[PBEsol + defect scattering theory] trimolybdenum silicide (space group Pm-3n, no. 223), H interstitial (H_i) (remark: not checked against measurements): specific residual resistivity (dilute limit) = 1.13 μΩ cm per at.%
[optB88-vdW//rev-vdW-DF2] CNH2* on Al/Ni-terminated NiAl(110) (remark: the same calculation in rev-vdW-DF2 missed its lab check): formation energy (gas-phase references: CH4, NH3, H2) = 1.91 eV
[scalar-relativistic MP2] an isolated pair of neutral Li and Cd atoms, lowest electronic state found, relative to the separate atoms (remark: not checked against measurements): energy relative to the separated atoms at R = 0.8 Å = 76.57 eV, energy relative to the separated atoms at R = 0.9 Å = 49.19 eV, energy relative to the separated atoms at R = 1 Å = 32.19 eV, energy relative to the separated atoms at R = 1.1 Å = 21.65 eV, energy relative to the separated atoms at R = 1.2 Å = 14.99 eV, energy relative to the separated atoms at R = 1.3 Å = 10.64 eV
[r2SCAN] Y-doped wurtzite Ga0.75Sc0.25N with Y on 16.7% of cation sites, single-domain, fully relaxed Ga28Sc12Y8N48 supercell, one special quasi-random structure (remark: not checked against measurements): piezoelectric coefficient e33 = 2.19 C m⁻², piezoelectric coefficient e31 = -0.58 C m⁻², piezoelectric coefficient e15 = -0.26 C m⁻², effective piezoelectric stress coefficient e31,f of a clamped film = -1.96 C m⁻²
[ωB97M-V//ωB97X-D3(BJ)] gas-phase dissociative ionization e⁻ + GaH2(OMe) → GaH(OMe) + H⁺ + 2 e⁻ (remark: not checked against measurements): minimum energy thermochemically required for the reaction at 0 K = 16.81 eV
[r2SCAN] LuNi2Si2 (space group I4/mmm, no. 139) (remark: not checked against measurements): (ħω_p,a)² = 21.7 eV², squared Drude plasma frequency (ħω_p)² along c = 38.2 eV²
[HSE06 (partly with r2SCAN force constants) + T-matrix and Boltzmann transport] zinc-blende indium monoarsenide (space group F-43m, no. 216), arsenic monovacancy (V_As), defects of charge +3 at 1 × 10²⁰ cm⁻³, no scattering by free electrons or holes (remark: the same calculation in r2SCAN missed its lab check on dopants that give free carriers; the defect's scattering is probably a little low; a lower structure may have been missed; this charge state may not be the stable one): 200 K lattice thermal conductivity = 12.3 W/mK, 400 K lattice thermal conductivity = 7.57 W/mK, 600 K lattice thermal conductivity = 5.58 W/mK
[HSE06-D3//r2SCAN+rVV10] SiH3(NMe2) adsorbed on Si(100)-(2×1), with one F on each dimer atom, molecularly adsorbed at 0.85 per nm² (remark: not checked against measurements; at best metastable, as a reacted form is lower in r2SCAN+rVV10): adsorption energy, negative when adsorption is favourable = -0.50 eV
[r2SCAN+rVV10] SiBCN glass (H atomic fraction 8%, model stoichiometry Si28B24N54C8H10), reaction Si-C + H2 → Si-H + H-C of one molecule with one Si-C bond, at one 1.77 Å bond picked for a low transition state and for a low product, with the attacked Si bonded to 2 N and 1 C, and the leaving C to 1 B and 2 Si at angles of 110° and 117° to the bond (remark: the glass is a bond-switching model; this glass's gap and easiest reactions may be those of defects): zero-point correction ΔE_ZPE for the intact molecule adjacent to the bond before reaction (vs. isolated molecule and pristine glass) = 0.06 eV
[r2SCAN-D4//ωB97X-D3(BJ)] gas-phase dissociative electron attachment e⁻ + AlH(nPr) → AlH + nPr⁻ (remark: not checked against measurements): minimum energy thermochemically required for the reaction at 0 K = 2.08 eV
[LC-ωPBE-D3(BJ)/SMD//B3LYP-D4 with no outer waters and a literature proton hydration energy] acid dissociation C6H7O7⁻ ⇌ C6H6O7²⁻ + H⁺ in aqueous solution, ligand, in any protonation state: citrate (remark: the same calculation in ωB97M-V/SMD missed its lab check; the method's mean absolute error on like measurements is 3.8 log units): pKa (25 °C) = 4.6
[HSE06 ΔSCF] Si4O5N2/Si(001) interface, Si atom (bonded to 1 H at 1.49 Å, 2 O at 1.62 to 1.64 Å and 1 Si at 2.48 Å; bonded to the added H; 0.1 Å into the Si from the interface) at interstitial H (charge 0; spin moment 1 μB; 0.4 Å into the Si from the interface) in a stack (remark: atoms' shifts narrowly missed their lab check; one small model of the interface; the mean of any spin-split line; the frozen core made Si's shifts 12% too large in test molecules): Si 2p BE shift (zero at the mean line inside defect-free Si) = 2.02 eV
[ωB97M-V/SMD//B3LYP-D4] aqueous oxidation of the Si-H bond of Si(OSiH3)2(SiH3)-H (a cluster model of silicon's native oxide) by HO2⁻, 1 M etchant, +3 explicit H2O, multi-step oxidation (remark: this method missed its lab check): electronic energy of the pre-reaction complex with respect to the separated reactants = -27.3 kJ/mol, ΔEel(separated reactants → intermediate adduct) = -83.3 kJ/mol, electronic energy of the second transition state relative to the separated reactants (H-O forms, Si-H breaks, O-O breaks and H transfer) = -17.8 kJ/mol, ΔE_elec of the product complex vs. separated reactants = -532.1 kJ/mol
[r2SCAN] cobalt interstitial in methylated silica glass (SiCOH) with two methyls per three silicon atoms, charge state q = +2, electron chemical potential at midgap, average over the cells' most stable sites (remark: not checked against measurements; the glass is a bond-switching model): solution energy relative to bulk Co = 4.50 eV, solution energy referenced to the isolated Co atom = -0.13 eV
[r2SCAN+rVV10] (101) surface of α-cristobalite SiO2 with 4.9 Q³ silanols/nm², band of the twist of CH2 bonded to C and N (mixed with the wag of CH2 bonded to C and N; the higher in wavenumber of 2 such; 2 modes per cell) at the reacting site after the step O-H* + Hf(NEtMe)4 → O-Hf(NEtMe)3* + HNEtMe, A_cell = 1.6 nm² (remark: such values missed their lab check in r2SCAN+rVV10; the product may have lower forms): mean harmonic wavenumber weighted by IR intensity = 1331 cm-1
[DD-r2SCAN] A-type lanthanum sesquioxide, Mn at the La position (MnLa), spin state with total moment 3 μB for defect charge +1 and 4 μB for defect charge 0, metastable form of the defect at charge 0 (remark: one charge is never the lowest (negative U)): generalized coordinate change ΔQ, charge states +1/0 = 2.92 amu^½ Å, peak atomic displacement for the +1/0 charge-state pair = 0.26 Å
[r2SCAN+rVV10] hydroxylated α-Al2O3(0001) surface with 15.3 bridging OH groups per nm², Cl atom (in Cl3Si; bonded to Si; accepting an H bond from O; one of 3 alike) of the adsorbed product of the step O-H* + SiCl4 → O-SiCl3* + HCl, adsorbed at an areal density of 0.73/nm² (remark: the product may have lower forms): Cl-Si bond distance = 2.06 Å, acceptor···H separation in the H bond accepted from O–H = 2.30 Å, height along the surface normal, measured from the adsorbate-free slab's topmost heavy atom = 2.8 Å
[harmonic transition-state theory on RPBE//rev-vdW-DF2] step in which adsorbed CH3C(C)C(C)CH2 and adsorbed O react to give adsorbed CH2C(C)C(C)CH2 and adsorbed OH on Ru(0001): log10 of the site-normalized forward rate constant in s⁻¹ at unit coverages, 200 °C = -4.0, log10 of the site-normalized forward rate constant in s⁻¹ at unit coverages, 300 °C = -1.1, log10 of the site-normalized forward rate constant in s⁻¹ at unit coverages, 400 °C = 1.0, log₁₀(k_−1/s⁻¹), reverse step, per site with θ = 1 for each reacting adsorbate, T = 300 °C = 6.7
[r2SCAN] Si migration in bulk fcc Cu (remark: this method missed its lab check): diffusion activation energy Q, including any defect formation = 1.82 eV
[LDA] Pb-doped tetragonal (P42/nmc) HfO2 with Pb on 9.38% of cation sites and compensating vacancies on 4.69% of O sites, fully relaxed, single Hf29Pb3O61 SQS (remark: not checked against measurements; the tetragonal cell is distorted, and is tetragonal only on average): average ion-clamped dielectric constant ε∞ = 5.36
[ωB97M-V without VV10//ωB97X-D3(BJ)] gaseous GaMe2(OPh), name: dimethyl(phenoxo)gallium (remark: not checked against measurements): mean static electronic polarizability ⟨α⟩ = 18.9 Å^3
[rev-vdW-DF2] the reaction CH3CH(CH3)NH* → CH3CH(CH3)N* + H* on Si-terminated NiSi2(111): N–H distance in the transition state, breaking bond = 1.60 Å, TS imaginary mode frequency with a frozen slab (absolute value) = 1168 cm-1, q_ads(TS), net Bader charge = -1.21 e, zero-point energy correction to the forward activation energy = -0.18 eV
[LDA on r2SCAN+rVV10 geometries] a free-standing (111) film of 3 cation layers cut from cubic P-43m ZrO2, bare, held to its symmetry (remark: not checked against measurements; keeps its phase only while its symmetry is held): surface energy (mean of both faces) = 1.37 J/m2, energy above the bulk monoclinic (P21/c) polymorph = 706.4 meV per cation, magnitude of the vacuum potential step across the slab = 0.05 eV
[HSE06 ΔSCF] SiO2/Si(110) interface, Si atom (bonded to 1 H at 1.60 Å, 1 O at 1.63 Å and 2 Si at 2.33 to 2.34 Å; bonded to the added H; 0.4 Å into the Si from the interface) at interstitial H (charge +1; 1.4 Å into the Si from the interface) in a stack (remark: atoms' shifts narrowly missed their lab check; one small model of the interface; the frozen core made Si's shifts 12% too large in test molecules): Si 2p BE shift (zero at the mean line inside defect-free Si) = 1.88 eV
[r2SCAN] one added water molecule (whole or as two hydroxyls) in amorphous In-Ga oxide (In:Ga = 3:1) (remark: a learned potential made the glass; not checked against measurements, and a related check on crystals missed): standard deviation over sites beside voids of the energy as two hydroxyls less that as the whole molecule = 0.54 eV
[B2GP-PLYP-D3(BJ)//ωB97X-D3(BJ)] dipolar dissociation (DD) channel e⁻ + MoO2Cl2 → Cl⁻ + [MoO2Cl]⁺ + e⁻ (gas phase) (remark: not checked against measurements): minimum energy thermochemically required for the reaction at 0 K = 9.92 eV
[HSE06 on r2SCAN geometries] amorphous InGaZnO4 with a low mass density of 4.75 g cm⁻³, O atom (bonded to 1 In and 2 Ga; 3.22 Å from the defect) at an O vacancy (charge +2; the missing O was bonded to 2 In and 1 Ga; nearest metals In at 1.9 Å, In at 2.5 Å, Ga at 2.7 Å, Ga at 3.4 Å and In at 3.8 Å) (remark: such values missed their lab check; a learned potential made the glass): ¹⁷O quadrupole coupling constant (C_Q) = 5.48 MHz
[ωB97X-D3(BJ)] gaseous C2F5Br⁻, doublet, anion of: bromopentafluoroethane: energy of zero-point vibrations = 0.662 eV, lowest vibrational frequency in the harmonic approximation = 50 cm-1, highest harmonic frequency ω_max = 1346 cm-1
[r2SCAN+rVV10] SiH(NMe2)3 adsorbed on bare rutile SnO2(110), coverage 0.78 per nm², reacted: split into SiC6H18N3 (on O and Sn) and H (on O), 1 Si-H bond opened (remark: not checked against measurements; electrons probably enter the slab's conduction band, so it's sensitive to the cell and method; depends on the slab's thickness; other products may be lower): adsorption energy with surface reaction, referenced to the gas-phase molecule (exothermic negative) = -4.38 eV
[HSE06 ΔSCF on r2SCAN+rVV10 geometries] bare monoclinic HfO2(-111), C atom (bonded to 3 H and Ga; C-Ga 1.99 Å) of intact adsorbed GaMe3, coverage 0.76 per nm² (remark: not checked against measurements): C 1s core-level shift relative to C bonded to 3 H and Ga in gas-phase GaMe3 = -1.01 eV
[LAK on r2SCAN geometries] amorphous In-Ga-Zn oxide (In:Ga:Zn = 4:2:3), O atom (bonded to 2 Ga and 1 Zn; 2.48 Å from the defect) at an O vacancy (charge +2; the missing O was bonded to 2 In and 1 Ga; nearest metals In at 2.3 Å, In at 2.3 Å, Ga at 2.4 Å, Zn at 2.6 Å and Zn at 3.4 Å) (remark: such values missed their lab check; a learned potential made the glass): ¹⁷O quadrupole coupling constant (C_Q) = 3.78 MHz
[HSE06 on r2SCAN geometries] a-In-Ga-O (cation ratio In:Ga = 2:1), In atom (neighbours O at 2.12, 2.12, 2.16, 2.24, 2.27 and 2.38 Å; nearest metal In at 3.18 Å; 6.56 Å from the defect) at an O vacancy holding one H (charge 0; as H on metal; the missing O was bonded to 2 In and 1 Ga; nearest metals Ga at 1.9 Å, In at 2.2 Å, In at 2.3 Å, In at 3.4 Å and In at 3.5 Å) (remark: not checked against measurements; a learned potential made the glass; this method's Ga and In couplings were 30 to 70% too small in two measured radicals; the isotropic part lacks core polarization; this form is never the stable one in HSE06): ¹¹⁵In hyperfine tensor average (Axx + Ayy + Azz)/3 = 64.4 MHz, principal value of A(¹¹⁵In) with the smallest magnitude = 62.5 MHz, ¹¹⁵In hyperfine coupling tensor principal component (intermediate in magnitude) = 62.6 MHz, ¹¹⁵In hyperfine coupling tensor principal component (largest in magnitude) = 68.1 MHz